Simulation summary

With MACE-MPA-0 (machine-learned potential), we obtain for Nb2O5 (space group No. 10) (remark: doubtful) a relative total energy (I4/mmm phase taken as zero) of -120.2 meV/atom.